## SrCaZrPbO₆ (R3, No. 146), uniaxial [11̄00] strain of +1.6%
G0W0+BSE results
electron–hole binding energy of the lowest direct excitonic state: 0.499 eV
n_BSE(589 nm): 2.323

## magnesium scandium hafnium oxide (MgSc₂HfO₆) (R3̄, No. 148)
HSE06+BSE results
electron–hole binding energy of the lowest direct excitonic state: 0.911 eV
EX (lowest bright state): 5.596 eV
n_BSE(589 nm): 2.075

## Ba₂CN₂F₂ (P3̄m1, No. 164)
HSE06+BSE results
electron–hole binding energy of the lowest direct excitonic state: 1.296 eV
n_BSE(589 nm): 1.726

## actinium gallium fluoride (AcGaF₆) (R3̄m, No. 166), at 8 GPa
HSE06+BSE results
electron–hole binding energy of the lowest direct excitonic state: 1.221 eV
n_BSE(589 nm): 1.647

## SrCaSF₂ (I4mm, No. 107), 1/1 SL
HSE06+BSE results
electron–hole binding energy of the lowest direct excitonic state: 0.671 eV
EX (lowest bright state): 3.999 eV
n_BSE(589 nm): 2.107

## cesium potassium selenide (CsKSe) (F4̄3m, No. 216), at the lattice parameters of CsKS
HSE06+BSE results
electron–hole binding energy of the lowest direct excitonic state: 0.700 eV
EX (lowest bright state): 2.884 eV
n_BSE(589 nm): 2.234

## AlBN₂ (Pmc2₁, No. 26), biaxial ε∥ = -1%, (001) plane
HSE06+BSE results
electron–hole binding energy of the lowest direct excitonic state: 0.450 eV
EX (lowest bright state): 5.732 eV
n_BSE(589 nm): 2.238

## SiO₂ (silica) (R32, No. 155), at 10 GPa
HSE06+BSE results
electron–hole binding energy of the lowest direct excitonic state: 1.220 eV
n_BSE(589 nm): 1.553
experimental value: SiO2 (amorphous) at ambient pressure: refractive index 1.46 (infrared); SiO2 (α-quartz, P3121) at ambient pressure: exciton binding energy 0.6 eV (single crystal, approximate, absorption edge minus first exciton peak)

## CsAsF₄ (cesium tetrafluoroarsenate(III)) (C2, No. 5)
HSE06+BSE results
electron–hole binding energy of the lowest direct excitonic state: 2.176 eV
EX (lowest bright state): 4.037 eV
n_BSE(589 nm): 1.615

## ordered Mg₀.₄Zn₀.₆O (I4̄m2, No. 119), -3% biaxial strain parallel to (001), zero out-of-plane strain
HSE06+BSE results
electron–hole binding energy of the lowest direct excitonic state: 0.504 eV
EX (lowest bright state): 2.752 eV
n_BSE(589 nm): 1.992

## reidite (zirconium silicate) (I4₁/a, No. 88), at 15 GPa
HSE06+BSE results
electron–hole binding energy of the lowest direct excitonic state: 0.776 eV
EX (lowest bright state): 5.473 eV
n_BSE(589 nm): 2.107
experimental value: ZrSiO4 (zircon, I41/amd) at ambient pressure: refractive index 1.95 (average)

## Ba₂H₂BrCl₃ (Pm, No. 6)
HSE06+BSE results
electron–hole binding energy of the lowest direct excitonic state: 0.883 eV
n_BSE(589 nm): 1.929

## wolframite-type scandium niobate (P2/c, No. 13), biaxial ε∥ = +1%, (001) plane
HSE06+BSE results
electron–hole binding energy of the lowest direct excitonic state: 0.644 eV
EX (lowest bright state): 4.620 eV
n_BSE(589 nm): 2.345

## scheelite strontium tungstate, uniaxial strain ∥ [110]: +1.5%, transverse dimensions constant
HSE06+BSE results
electron–hole binding energy of the lowest direct excitonic state: 1.829 eV
EX (lowest bright state): 4.573 eV
n_BSE(589 nm): 1.940
experimental value: unstrained SrWO4 (I41/a): refractive index 1.8719 (at 589 nm, along c)

## BeCN₂ (I4̄m2, No. 119)
HSE06+BSE results
electron–hole binding energy of the lowest direct excitonic state: 1.213 eV
n_BSE(589 nm): 2.004

## InVO4 (Cmcm), +0.75% shear strain between [010] and [001]
G0W0+BSE results
electron–hole binding energy of the lowest direct excitonic state: 1.110 eV
EX (lowest bright state): 4.457 eV
n_BSE(589 nm): 2.019

## rubidium beryllium oxide (Rb₂BeO₂) (I4/mmm, No. 139)
HSE06+BSE results
electron–hole binding energy of the lowest direct excitonic state: 0.966 eV
n_BSE(589 nm): 1.758

## calcium lanthanum tantalum oxide (Ca₂LaTaO₆) (R3̄, No. 148)
HSE06+BSE results
remark: doubtful
electron–hole binding energy of the lowest direct excitonic state: 0.871 eV
EX (lowest bright state): 4.699 eV
n_BSE(589 nm): 2.151

## delafossite silver aluminate (R3̄m, No. 166)
HSE06+BSE results
electron–hole binding energy of the lowest direct excitonic state: 0.409 eV
EX (lowest bright state): 3.916 eV
n_BSE(589 nm): 2.477

## Zr2N2O (I4/mmm)
HSE06+BSE results
electron–hole binding energy of the lowest direct excitonic state: 0.292 eV
EX (lowest bright state): 2.773 eV
n_BSE(589 nm): 2.558

## NaYAs2O7 (C2), -2% uniaxial strain along [100]
HSE06+BSE results
electron–hole binding energy of the lowest direct excitonic state: 1.150 eV
EX (lowest bright state): 4.769 eV
n_BSE(589 nm): 1.808

## scandium hafnium tantalum oxide (ScHfTaO₆) (P4₂nm, No. 102)
HSE06+BSE results
electron–hole binding energy of the lowest direct excitonic state: 0.504 eV
n_BSE(589 nm): 2.244

## NaBO₂ (sodium metaborate) (Cmc2₁, No. 36), uniaxial [010] strain of -3%
HSE06+BSE results
electron–hole binding energy of the lowest direct excitonic state: 1.373 eV
EX (lowest bright state): 4.420 eV
n_BSE(589 nm): 1.579
experimental value: unstrained NaBO2 (R-3c): refractive index 1.461 (at 589 nm, least principal value)

## LuNbO4 (C2/c), on the lattice of BiNbO4
HSE06+BSE results
remark: doubtful
electron–hole binding energy of the lowest direct excitonic state: 0.803 eV
EX (lowest bright state): 4.704 eV
n_BSE(589 nm): 2.213

## strontium magnesium oxide (Sr₄MgO₅) (I4/mmm, No. 139)
HSE06+BSE results
electron–hole binding energy of the lowest direct excitonic state: 0.551 eV
EX (lowest bright state): 4.100 eV
n_BSE(589 nm): 1.937

## K₂Ba₂GaBO₆ (Cm, No. 8)
G0W0+BSE results
electron–hole binding energy of the lowest direct excitonic state: 0.854 eV
n_BSE(589 nm): 1.790

## LiMgN3O6 (R3m)
HSE06+BSE results
electron–hole binding energy of the lowest direct excitonic state: 3.504 eV
EX (lowest bright state): 3.020 eV

## lutetium copper silver oxide (Lu₃CuAg₂O₆) (C2/m, No. 12)
HSE06+BSE results
remark: doubtful
electron–hole binding energy of the lowest direct excitonic state: 0.645 eV
n_BSE(589 nm): 2.325

## BaBeGeO₄ (Cm, No. 8), at the lattice parameters of BaBeSiO₄
HSE06+BSE results
electron–hole binding energy of the lowest direct excitonic state: 0.656 eV
n_BSE(589 nm): 1.853

## Al2ZrO5 (Cmcm), +1% biaxial strain in the (001) plane
G0W0+BSE results
electron–hole binding energy of the lowest direct excitonic state: 1.212 eV
EX (lowest bright state): 6.110 eV
n_BSE(589 nm): 1.898

## BeO (P42/mnm), +4.5% biaxial strain in the (110) plane, other dimensions held
HSE06+BSE results
electron–hole binding energy of the lowest direct excitonic state: 0.623 eV
EX (lowest bright state): 7.549 eV
n_BSE(589 nm): 1.757
experimental value: unstrained BeO (hexagonal, P63mc): refractive index 1.72 (at 589 nm); unstrained BeO (wurtzite, P63mc): exciton binding energy 175 meV

## NaCdAsO4 (I-4), on the lattice of NaZnAsO4
HSE06+BSE results
electron–hole binding energy of the lowest direct excitonic state: 0.714 eV
EX (lowest bright state): 3.898 eV
n_BSE(589 nm): 1.852